{"formula": "NiPdCl4", "sg": "P2/m", "xc": "r2SCAN+U", "total magnetic moment per atom [μB per atom]": 0.00}
{"formula": "cupric oxide", "sg": "R-3c, no. 167", "xc": "r2SCAN+U+rVV10", "total magnetic moment per atom [μB per atom]": 0.00}
{"formula": "Li3Mn9O16", "sg": "C2, no. 5", "xc": "r2SCAN+U", "remark": "the magnetic order is undecided", "total magnetic moment per atom [μB per atom]": 0.86}
{"formula": "TiIr2O7", "sg": "Cmmm, no. 65", "xc": "r2SCAN+rVV10", "total magnetic moment per atom [μB per atom]": 0.00}